Within r²SCAN, Si on C's site next to interstitial H in C (space group Fd-3m) (net spin 1 μB at charge 0 and 0 μB at charge -1, in a metastable form at charge -1) (remark: the pair isn't bound at some charges) is found to have a ΔQ (0/-1) of 0.34 amu^½ Å and a maximum displacement of any atom between the q = 0 and q = -1 geometries of 0.04 angstrom.
Within HSE, a tungsten-for-silicon substitution in zinc-blende carborundum (3C polytype, charge 0, spin 1, about Td symmetry, nucleus: Si with 4 C at 1.89 Å, 4.36 Å from the atom with the most spin, mean of 6 alike) (remark: the isotropic part lacks core polarization) is found to have an A_iso(²⁹Si) of -1.07 MHz and an anisotropic ²⁹Si hyperfine constant b (A∥ = a + 2b) of -0.17 MHz.
Within TASK, a P vacancy near the interface of pseudomorphic In0.5Ga0.5As on InP(001) (2.3 Å into the InP from interface 1, at a site bonded to 4 In) (remark: one site in one model; shallow levels aren't counted) is found to have a stable charge state q at E_F = E_V (In0.5Ga0.5As) of 1 e and a charge state with the lowest formation energy for E_F at the CBM of In0.5Ga0.5As of -1 e.
Within HISS, interstitial O near the interface of HfO2 on Si(001) (0.6 Å into the Si from interface 1, the upper (001) face of Si against HfO2, bonded to 2 Si at charge 0, bonded to 1 Hf + 1 Si at charge -2, Fermi level at the VBM of Si, against O2 molecules) (remark: one site in one model; its depth differs with its charge; not checked against measurements) is found to have an E_f (q = -2) of 0.43 eV.
Within LAK with a full core hole on r2SCAN geometries, an O atom (neighbours Ga at 1.83 Å (which has 4 O), Ga at 1.88 Å (4 O), Ga at 2.11 Å (5 O)) in amorphous Ga-Zn oxide (Ga:Zn = 1:1) (defect-free, quenched sample 7, 1 eV broadening, energy scale calibrated to ZnO's measured peak) (remark: such values missed their lab check; a learned potential made the glass) is found to have an oxygen K-edge XAS onset (0.25 Mb cross-section threshold) of 532.43 eV, a centre of gravity of the oxygen K-edge X-ray absorption spectrum over 528–548 eV of 538.57 eV, a X-ray absorption peak energy E_p (O K edge, 1st of 3 peaks) of 534.0 eV, an E_peak (O K-edge XAS, 2nd of 3 peaks) of 535.7 eV and an O K-edge absorption peak energy (3rd of 3 peaks) of 540.0 eV.
The etch step CF4(g) → CF2 (on 1 N) + 2 F (each on 1 Al), with the surface's Al-N formed, and Al-N parted (CF4 breaking its C-F bond) on bare AlN(10-10) (0.93 nm² cell) was studied in r2SCAN+rVV10 (remark: crowded by its periodic images; charges from the smooth valence density), where its Bader charge of the reacting Al atom at the transition state equals 2.44 e, its Bader charge of the reacting N atom at the transition state equals -2.31 e, its Bader charge of the reacting C atom at the transition state equals 2.22 e and its Bader charge of the reacting F atom at the transition state equals -0.80 e.
Within binary-encounter-Bethe (BEB) theory on G0W0 levels//ωB97X-D3(BJ), gaseous AlMe3(NHMe2) (name: (dimethylamine)trimethylaluminium) (remark: this method missed its lab check) is found to have a maximum total electron-impact ionization cross section of 22.3 Å².
Within r²SCAN, a Ga atom (bonded to 4 O at 1.84 to 1.86 Å) in amorphous In-Ga-Zn oxide (In:Ga:Zn = 3:2:1) (defect-free, quenched sample 4) (remark: such values missed their lab check; a learned potential made the glass) is found to have a gallium-71 quadrupolar coupling C_Q of -10.7 MHz and an asymmetry η_Q of the quadrupole coupling tensor of 0.54.
Within r2SCAN+rVV10//rev-vdW-DF2, the reaction Ir(EtCp)(chd)* + O* → Ir(chd)* + cyclo[C(CH2CH3)(O)CHCHCHCH]* on Ir(211) (chd: 1,3-cyclohexadiene) (remark: the same calculation in rev-vdW-DF2 missed its lab check; an adsorbate's ring lies on the surface, and has nearly left its metal; a much lower path may exist; only an estimate, as no saddle converged) is found to have an E_a relative to separately adsorbed reactants of 3.91 eV.
HBr on the hydroxylated MgO(111) surface (bridging OH, 13.1 per nm²) (coverage 1.09 per nm², reacted: split into Br (unbound) and H (on O), 1 Br-H bond opened) was studied in HSE06-D3//r2SCAN+rVV10 (remark: not checked against measurements; other products may be lower), where its adsorption energy of the reacted state relative to the gas-phase molecule (negative if exothermic) equals -1.43 eV.
An O atom (bonded to 1 In and 3 Zn; 2.94 Å from the defect) at an O vacancy holding one H (charge -1; as H on metal; the missing O was bonded to 3 In; nearest metals In at 2.1 Å, In at 2.2 Å, In at 2.3 Å, Zn at 3.1 Å and Zn at 3.2 Å) in amorphous In-Zn oxide (In:Zn = 1:1) was studied in LAK on r2SCAN geometries (remark: such values missed their lab check; a learned potential made the glass; it may ionize in a larger cell; metals trap two of the electrons, and in HSE06 such forms are almost never as stable as charge +1; the sign means little, as η is near 1), where its C_Q(¹⁷O) equals 1.53 MHz.
Within r2SCAN ΔSCF on r2SCAN+rVV10 geometries, a C atom (in C2H5; bonded to 3 H and C; one of 2 alike) of the adsorbed product of the step ZnEt* → Zn* + Et* (earlier: ZnEt2 dissociates at its bond to Et) on bare Rh(111) slab (adsorbed at an areal density of 1.01/nm²) (remark: not checked against measurements; the product may have lower forms) is found to have a ΔBE (C 1s, adsorbate-free surface WF added) vs. C bonded to 3 H and C in DEZn gas of -1.36 eV, an initial-state part of the C 1s shift (relative to C bonded to 3 H and C in gaseous ZnEt2, after adding the adsorbate-free surface's work function) of 1.13 eV and a final-state (screening) part of the C 1s shift (relative to C bonded to 3 H and C in gaseous ZnEt2, after adding the adsorbate-free surface's work function) of -2.49 eV.
Within GGA-PBEsol, (Sr, Ge)-codoped w-GaN with Sr on 4.17% and Ge on 4.17% of cation sites (no applied stress, one SQS realization with cell contents Ga44Sr2Ge2N48) (remark: the same calculation in r2SCAN+rVV10 missed its lab check) is found to have an ordinary component of the high-frequency dielectric tensor, E ⊥ c of 6.02 and an ε_zz^∞ (z ∥ c) of 6.18.
Within RPBE//r2SCAN+rVV10, the ligand transfer F* + SiFCl3 → Cl* + SiF2Cl2, which hands Cl to a top Zr atom (originally bonded to 6 F) on β-ZrF4 (100) surface (1.54 nm² slab cell) (remark: not checked against measurements; the product has a lower form) is found to have an energy of reaction between the separated reactants and the separated products of 0.31 eV and a desorption energy of the gaseous reaction product of -0.35 eV.
Within GGA-PBEsol, the GaN(10-10)-supported Co_4 cluster (bare support) (lowest-lying isomer found, unreacted with the support) (remark: the same calculation in r2SCAN+rVV10 missed its lab check; the intact adatom is only metastable; the flat form isn't level) is found to have a −E_form per atom of the adsorbed cluster, relative to isolated adatoms (positive = stable) of 0.93 eV and an energy required to detach a single atom from the cluster onto the bare surface as an isolated adatom of 1.13 eV.
the reaction Ti(CH3)Cl3* → TiCl3* + CH3* on Al-terminated Al3Ti(110) precovered with 10.7 C per nm² (1.4 nm² cell) was studied in rev-vdW-DF2 (remark: this method missed its lab check on clean surfaces' barriers; the layer has a lower arrangement that the search missed; the surface itself rearranges; counts from the reactant's rearranged layer; the top may be too high, as its layer is in a higher form than the reactant's; may include a further rebuilding of the surface; any barrier to entering the layer is left out), where its saddle-point energy with respect to the gaseous reactant equals -3.35 eV.
Within r²SCAN, Cl on O's site next to a vacancy of O in Cu2O (space group Pn-3m) (in its lowest form at each charge) (remark: not checked against measurements) is found to have a defect relaxation volume in charge state +1 at E_F = E_VBM of -1.3 Å³, a relaxation volume in charge state +1 with the Fermi level at the conduction band minimum of 1.6 Å³, a lowest (most negative or least positive) strain derivative of the formation energy among defect orientations, (001) biaxial tension, charge state +1, Fermi level at the valence band maximum of 1 meV/%, a (dE_f/dε_∥)_max over orientations, (001) biaxial strain, tension positive, q = +1, E_F = E_VBM of 3 meV/%, a dE_f/dε for uniaxial stress ∥ [110] (ε > 0 in tension, q = +1, E_F = E_VBM, min. over orientations) of -7 meV/% and an upper limit over orientations of the formation energy vs. tensile strain slope, uniaxial stress along [110], charge +1, Fermi energy at the valence band edge of 4 meV/%.
Within r²SCAN, a Ga atom (bonded to 4 O; 3.27 Å from the defect) at an O vacancy holding two H (charge 0; as two H on metals; the missing O was bonded to 1 Ga and 3 Zn; nearest metals Ga at 1.8 Å, Zn at 2.0 Å, Zn at 2.7 Å, Zn at 2.8 Å and Zn at 3.1 Å) in non-crystalline Ga-Zn oxide of metal composition Ga:Zn = 1:5 (remark: not checked against measurements; a learned potential made the glass; with the core hole its sign may differ) is found to have an initial-state Ga 1s core-level binding energy shift relative to the Ga average in the defect-free film of 0.05 eV and a Ga 1s binding energy shift without final-state effects, relative to the same atom in the absence of the defect of 0.20 eV.
the reaction Ru(PhEt)(chd)* + O* → Ru(PhEt)* + cyclo[CH(O)CH2CH2CHCHCH]* on Ru(10-11) (PhEt: ethylbenzene, chd: 1,3-cyclohexadiene) was studied in harmonic transition-state theory on optB88-vdW//rev-vdW-DF2 (remark: the same calculation in rev-vdW-DF2 missed its lab check on barriers; a lower path, on which other bonds change too, may exist; the path's real top is probably higher; only an estimate, as no saddle converged), where its log10 of the reverse rate constant in s⁻¹ at 300 °C, per site at unit coverages equals -42.0.
Within transition-state theory on r2SCAN+rVV10, the reaction O-H* + SiI4 → O-SiI3* + HI (first ligand exchange) on hydroxylated α-Al2O3(0001), with 15.3 bridging OH per nm² (A_cell = 1.37 nm²) (remark: this method missed its lab check on barriers) is found to have a log10 of the gas-surface reaction rate per available site (s⁻¹) at a reactant partial pressure of 1 Torr and 100 °C of -10.1, a log10 of the gas-surface reaction rate per available site (s⁻¹) at a reactant partial pressure of 1 Torr and 200 °C of -7.9, a log10 of the gas-surface reaction rate per available site (s⁻¹) at a reactant partial pressure of 1 Torr and 300 °C of -6.4, a log10 of the gas-surface reaction rate per available site (s⁻¹) at a reactant partial pressure of 1 Torr and 400 °C of -5.4, a log10 of the rate constant (s⁻¹) for reaction from the adsorbed state at 100 °C of -5.0 and a log10 of the rate constant (s⁻¹) for reaction from the adsorbed state at 200 °C of -1.2.
an N vacancy with added H near the interface of Si3N4 on the polar faces of GaN (6.0 Å from the Si3N4/N-face GaN(000-1) interface (interface 2), on the GaN side) was studied in HISS (remark: one site in one model; the passivant doesn't stay bonded at the defect; not checked against measurements), where its passivation energy ΔE_pass w.r.t. molecular H2 at E_F − E_VBM = E_g/2 in GaN (< 0 if exothermic) equals 0.15 eV.
Within r2SCAN+rVV10, the ligand transfer F* + Al(CH3)2(OCH3) → OCH3* + AlF(CH3)2, which hands OCH3 to a top Si atom (originally bonded to 3 O and 1 F) on α-cristobalite SiO2(101) at a surface fluorine density of 4.9 nm⁻² (1.63 nm² slab cell) is found to have an O-Si distance of the newly formed bond in the product of 1.60 angstrom.
Within r²SCAN, an O atom (bonded to 1 Ga and 2 Zn; 2.85 Å from the defect) (the lower in coupling of 2 such) at interstitial H (charge -1; as H on metal; nearest metals Zn at 1.6 Å, Zn at 1.9 Å, Zn at 2.7 Å, Ga at 2.9 Å and Zn at 3.3 Å) in amorphous In-Ga-Zn-O (In:Ga:Zn = 1:3:6) (remark: such values missed their lab check; a learned potential made the glass; usually not the lowest form at this charge; includes a lasting rearrangement of the glass; the sign means little, as η is near 1) is found to have a C_Q(¹⁷O) of -4.24 MHz and an asymmetry η_Q of the quadrupole coupling tensor of 0.94.
An O atom (bonded to 3 In; 3.70 Å from the defect) at interstitial H (charge -1; as H on metal; nearest metals In at 1.9 Å, In at 2.1 Å, Ga at 2.3 Å, Ga at 2.6 Å and In at 2.8 Å) in amorphous In-Ga-Zn-O (In:Ga:Zn = 10:1:1) was studied in LAK on r2SCAN geometries (remark: such values missed their lab check; a learned potential made the glass; usually not the lowest form at this charge), where its C_Q(¹⁷O) equals -3.16 MHz.
gaseous triaz (name: the neutral radical of the 1,3-diisopropyltriazenido ligand) was studied in binary-encounter-Bethe (BEB) theory on G0W0 levels//ωB97X-D3(BJ) (remark: not checked against measurements), where its total ionisation cross section σ_ion for 70 eV electrons equals 23.1 Å², its total ionisation cross section σ_ion for 100 eV electrons equals 22.6 Å², its total ionisation cross section σ_ion for 200 eV electrons equals 18.1 Å², its total ionisation cross section σ_ion for 500 eV electrons equals 10.7 Å² and its total ionisation cross section σ_ion for 1000 eV electrons equals 6.47 Å².
gaseous PtOBr2 (name: dibromooxoplatinum) was studied in G0W0@ωB97X-D3(BJ)//ωB97X-D3(BJ) (remark: not checked against measurements; a ground state's spin is unsure), where its negative of the energy of occupied level 25 relative to vacuum, counted from the highest, degenerate levels grouped equals 29.5 eV and its negative of the energy of occupied level 26 relative to vacuum, counted from the highest, degenerate levels grouped equals 31.7 eV.
gaseous PH2(NiPr2) (name: (diisopropylamino)phosphine) was studied in ωB97M-V without VV10//ωB97X-D3(BJ), where its permanent dipole moment (PDM) equals 1.50 D.
Within rev-vdW-DF2, an ordered monolayer of the phosphonic acid C8H19O3P (R-PO(OH)2 → RPO3H* + ½ H2, R = octyl) on bare Ni(111) (4.81 molecules per nm², 1 per cell) (remark: this kind of calculation missed its lab check; such tilts were far too large) is found to have a polar angle of the tail axis measured from the substrate normal of 20 degrees.
Within LAK on r2SCAN geometries, an O atom (bonded to 3 Ga; 3.78 Å from the defect) at an O vacancy (charge +2; the missing O was bonded to 2 Ga and 1 Zn; nearest metals Ga at 2.0 Å, Ga at 2.1 Å, Zn at 2.5 Å, Ga at 3.6 Å and Zn at 3.7 Å) in non-crystalline Ga-Zn oxide of metal composition Ga:Zn = 5:1 (remark: such values missed their lab check; a learned potential made the glass) is found to have a C_Q(¹⁷O) of 5.60 MHz.
the reaction SiH3CH3* → CH3* + SiH3* on Ni/Si-terminated NiSi(111) precovered with 0.6 iPr-dad per nm² (1.54 nm² cell, iPr-dad: 1,4-diisopropyl-1,4-diazabutadiene) was studied in optB88-vdW//rev-vdW-DF2 (remark: the same calculation in rev-vdW-DF2 missed its lab check on clean surfaces' barriers; a lower path, on which other bonds change too, may exist; the clean surface was searched harder than the layer; the clean surface's cell may differ in width; it binds differently on the clean surface), where its difference in gas-referenced transition-state energy between the covered and clean surfaces (covered − clean) equals 0.32 eV.
the Os + Ir system (two neutral atoms in free space) (lowest-energy spin-unrestricted solution found) was studied in scalar-relativistic MP2 (remark: less sure, as one determinant describes the pair poorly; unlike r2SCAN's), where its N_α − N_β at R = 2 Å equals 1.
A Zn atom (neighbours O at 1.90, 1.97 and 1.98 Å; H at 1.72 Å; nearest metal Ga at 3.01 Å; 1.72 Å from the defect) at an O vacancy holding two H (charge 0; as two H on metals; the missing O was bonded to 1 In, 1 Ga and 1 Zn; nearest metals Ga at 1.7 Å, Zn at 2.0 Å, In at 2.6 Å, Zn at 3.0 Å and In at 3.6 Å) in low-density amorphous InGaZnO4 (5.24 g/cm³) was studied in r2SCAN ΔSCF (remark: not checked against measurements; a learned potential made the glass; includes a lasting rearrangement of the glass), where its XPS chemical shift ΔE_b of the Zn 2p level relative to its mean in the defect-free film equals -0.08 eV.